1. product complex of the gas-phase ligand exchange Al(CH3CH(CH3)O)(CH3)2 + Ga(CH3)3 → Al(CH3)3 + Ga(CH3CH(CH3)O)(CH3)2, in the singlet electronic state: ωB97X-D3(BJ) r(Ga–O) for the bond made in the reaction 1.97 Å, Ga-O Mayer bond order (bond formed by the reaction) 0.47